Calculated properties

Q: What does G0W0 from r²SCAN, with spin-orbit coupling where it matters, at 300 K give for V2O5 (Pmmn)?
A: The DOS mass of electrons m_de from G0W0 quasiparticle bands is 5.78 m₀.